According to PBE, LuIn2GaO6 [R3] has a lowest optical-branch frequency at the BZ center (negative for an imaginary mode) of 114.2 cm⁻¹.
When AlF3 (R-3c) is measured, the refractive index is 1.38 (at 589 nm). At the PBEsol level, α-aluminum fluoride [R-3c, No. 167] shows a lowest optical-branch frequency at the BZ center (negative for an imaginary mode) of 97.59 cm⁻¹, a mean electronic dielectric constant ε∞ of 1.980, a static refractive index n(0) averaged over directions of 1.407 and a signed birefringence (nε − nω) of 0.001.
According to MACE-MPA-0 (machine-learned potential), PtCo3SiS2 [R-3m, No. 166] has a lowest optical-branch frequency at the BZ center (negative for an imaginary mode) of -113.1 cm⁻¹.
According to PBE, gallium aluminum arsenide (GaAl2As3) [I-4m2, No. 119] has a lowest optical-branch frequency at the BZ center (negative for an imaginary mode) of 79.96 cm⁻¹.
According to MACE-MPA-0 (machine-learned potential), B2 ruthenium aluminide [Pm-3m, No. 221] (-1.2% biaxial strain parallel to (001)) has a lowest optical-branch frequency at the BZ center (negative for an imaginary mode) of 297.2 cm⁻¹.
According to PBE, ordered Ga0.5Al0.5P [P-4m2, No. 115] (+1.5% equibiaxial strain in (001), other strain components zero) has a lowest optical-branch frequency at the BZ center (negative for an imaginary mode) of 92.84 cm⁻¹.
At the PBE+D3(BJ) level, HP3-silicon disulfide (-0.75% biaxial strain parallel to (001)) shows a lowest optical-branch frequency at the BZ center (negative for an imaginary mode) of 133.6 cm⁻¹.
According to PET-OMat-S (machine-learned potential), Ru3NiRh2Al6 [Cmmm] has a lowest optical-branch frequency at the BZ center (negative for an imaginary mode) of 117.8 cm⁻¹.
At the PET-MAD-S 1.6 (machine-learned potential) level, tungsten molybdenum silicide (WMo2Si6) [C222, No. 21] (+2% strain along [100], no Poisson relaxation) shows a lowest optical-branch frequency at the BZ center (negative for an imaginary mode) of 157.1 cm⁻¹.
According to PET-OMAD-S (machine-learned potential), a sheet of GeS (+2.4% uniaxial strain in its plane, at right angles to a shortest lattice vector) has a lowest optical-branch frequency at the BZ center (negative for an imaginary mode) of 91.43 cm⁻¹.
According to MACE-MPA-0 (machine-learned potential), lithium bismuth hafnium oxide (LiBiHf2O6) [I-42m, No. 121] has a lowest optical-branch frequency at the BZ center (negative for an imaginary mode) of -220.7 cm⁻¹.
At the PET-OMat-S+D3(BJ) (machine-learned potential) level, α-quartz SiO2 [P3121] (+1% biaxial strain in the (0001) plane) shows a lowest optical-branch frequency at the BZ center (negative for an imaginary mode) of 124.6 cm⁻¹.
In experiments on ZrO2 (tetragonal, P42/nmc), the refractive index is 2.05 (film, visible region, approximate). In experiments on unstrained ZrO2 (tetragonal, P42/nmc), the electronic permittivity is 4.9 (average over directions). According to PBE, zirconia (ZrO2) [P42/nmc, No. 137] (-3% biaxial strain parallel to (110)) has a lowest optical-branch frequency at the BZ center (negative for an imaginary mode) of 122.7 cm⁻¹, a mean electronic dielectric constant ε∞ of 5.568 and a static refractive index n(0) averaged over directions of 2.360.
According to PET-OMat-S (machine-learned potential), cobalt indium oxide (Co3InO6) [R3, No. 146] has a lowest optical-branch frequency at the BZ center (negative for an imaginary mode) of 156.5 cm⁻¹.
At the r²SCAN level, indium aluminum oxide (InAlO3) [P63/mmc, No. 194] shows a lowest optical-branch frequency at the BZ center (negative for an imaginary mode) of 96.46 cm⁻¹.
According to r²SCAN, Sc8InGaAl2N12 [P-1, No. 2] (-4.5% biaxial strain parallel to (001)) has a lowest optical-branch frequency at the BZ center (negative for an imaginary mode) of 145.9 cm⁻¹.
At the PBE+D3(BJ) level, Al4TeSe2S [P3m1, No. 156] shows a lowest optical-branch frequency at the BZ center (negative for an imaginary mode) of 21.79 cm⁻¹, a mean electronic dielectric constant ε∞ of 7.114 and a static refractive index n(0) averaged over directions of 2.667.
According to PET-OMAD-S (machine-learned potential), In4BPAs4 [I4mm] has a lowest optical-branch frequency at the BZ center (negative for an imaginary mode) of -379.8 cm⁻¹.
Experimentally, BaZrO3 (Pm-3m) has an electronic permittivity of 4. According to PBEsol, cubic BaZrO3 [Pm-3m] has a lowest optical-branch frequency at the BZ center (negative for an imaginary mode) of 88.74 cm⁻¹, a mean electronic dielectric constant ε∞ of 4.934, a static refractive index n(0) averaged over directions of 2.221 and a signed birefringence (nε − nω) of 0.000.
According to CHGNet 0.3.0 (machine-learned potential), InGaSb2 [P3m1] (+1% biaxial strain in the (0001) plane) has a lowest optical-branch frequency at the BZ center (negative for an imaginary mode) of 27.61 cm⁻¹.
At the PBEsol level, ordered In0.75Ga0.25Se [I-42m, No. 121] (using the In3GaTe4 cell parameters) shows a lowest optical-branch frequency at the BZ center (negative for an imaginary mode) of -40.18 cm⁻¹.
According to PBE+D3(BJ), ordered InSe0.5S0.5 [R3m, No. 160] has a lowest optical-branch frequency at the BZ center (negative for an imaginary mode) of 41.16 cm⁻¹.
At the PBE level, Sn3SSe2 [P-3m1] shows a lowest optical-branch frequency at the BZ center (negative for an imaginary mode) of -29.29 cm⁻¹.
According to PBE+D3(BJ), Bi4Te2Se [R-3m, No. 166] (+1.6% strain along [1-100], no Poisson relaxation) has a lowest optical-branch frequency at the BZ center (negative for an imaginary mode) of 27.45 cm⁻¹.